| formula | space group | functional | bulk modulus [GPa] |
|---|---|---|---|
| Li4SrSe2I2 | P4/mmm | PET-OMat-S (machine-learned potential) | 22 |
| Ti2N2O | Cmc2_1 | MACE-MPA-0 (machine-learned potential) | 70 |
| B2 ScPd | - | PBEsol | 125 |
| AsSbSe2Te | R3m | PBE+D3(BJ) | 44 |